First-principles data

RPBE run on a Si dangling bond (backed by two Si and one Ge) near the interface of HfO2/SiO2 on Si0.75Ge0.25(001) strained to Si, 0.4 Å into the Si0.75Ge0.25 from interface 1, the upper (001) face of Si0.75Ge0.25 against SiO2, total charge 0, reaction: Si• + HF → Si-F + H (remark: one path at one site in one model; not checked against measurements) finished: E(separated products) − E(separated reactants) = 0.43 eV
HISS run on a Ge dangling bond (backed by three O) near the interface of nitrided GeO2 on Ge(001), 5.1 Å into the amorphous GeO2 from interface 1, total charge 0, reaction: Ge• + HF → Ge-F + H (remark: one path at one site in one model; an end point may not be fully relaxed; not checked against measurements) finished: E(separated products) − E(separated reactants) = 0.50 eV